r²SCAN run on rhombohedral Gd3CmZr4O14 (space group R-3m) finished: electrons per atom (filled shells, Gd 5d) = 1.1, band centre from the valence band top (filled shells, Gd 5d) = -3.29 eV, electrons per atom (filled shells, Gd 4f) = 7.1, band centre from the valence band top (filled shells, Gd 4f) = -3.34 eV, electrons per atom (filled shells, Cm 6d) = 1.1, band centre from the valence band top (filled shells, Cm 6d) = -3.35 eV
r2SCAN+rVV10 run on rhombohedral RbCeSeS (space group R3m) finished: effective density of valence states at 300 K = 2.6e+21 per cm³, distance to the next valence band of its spin = 1.83 eV, distance to the valence top of the other spin = 1.73 eV
r²SCAN run on cubic Ti-Co-Zn-Al compound TiCoZnAl (space group F-43m) finished: interband ε2 (0.5 eV) = 37, interband ε2 (0.75 eV) = 22, interband ε2 (1 eV) = 26, interband ε2 (1.25 eV) = 43, interband ε2 (1.5 eV) = 43, interband ε2 (2 eV) = 22
r2SCAN+U+rVV10 run on monoclinic nickel iron iodide NiFe2I8 (space group C2/m) finished: field gradient Vzz (Ni) = 1.27 ×10²¹ V/m², field gradient's asymmetry (Ni) = 0.13, quadrupole coupling size (Ni) = 4.96 MHz, highest NQR line (Ni) = 2.49 MHz, field gradient Vzz (Fe) = -3.35 ×10²¹ V/m², field gradient's asymmetry (Fe) = 0.84
r²SCAN run on tetragonal Sr-Pt-In compound SrPt2In7 (space group I4/mmm) finished: field gradient Vzz (Sr) = 0.56 ×10²¹ V/m², field gradient's asymmetry (Sr) = 0.00, quadrupole coupling size (Sr) = 4.10 MHz, highest NQR line (Sr) = 0.683 MHz
r2SCAN+U+rVV10 run on monoclinic sodium vanadium bromide Na3VBr6 (space group C2) finished: hole mass (along b) = 3.3 m_e, hole mass (at 16° from a) = 3.7 m_e, hole mass (at 16° from the normal to the ab plane) = 8.9 m_e
r²SCAN run on tetragonal Y-Pt-Au-Sn compound Y2Pt3AuSn4 (space group P-4m2) finished: states at Fermi level with spin-orbit coupling = 0.37 per eV per atom
r²SCAN run on tetragonal Au-In compound Au3In (space group I4/mmm) finished: mean interband ε2 from 800 to 2500 nm = 23
HSE run on monoclinic magnesium niobium nitride Mg2NbN3 (space group C2/c) finished: calculated band gap = 2.31 eV
r2SCAN+U+rVV10 run on scacchite (MnCl2) (space group R-3m) finished: bulk modulus = 24 GPa [experiment: bulk modulus = 17.8 GPa]
r2SCAN+rVV10 run on orthorhombic strontium phosphide Sr2P (space group Cmce) finished: volume = 42.5 Å³/atom
r2SCAN+rVV10 run on Ba2ScTaSe6 (space group Fm-3m) finished: calculated least direct gap = 0.14 eV, calculated band gap with spin-orbit coupling = 0.00 eV